Calculated properties

[DFT (LDA)] wurtzite mercury telluride (space group P63mc, hexagonal), +1.5% biaxial strain in the (11-20) plane: wavenumber of the lowest-lying optical phonon at the Brillouin zone centre (negative if imaginary) = 20.04 1/cm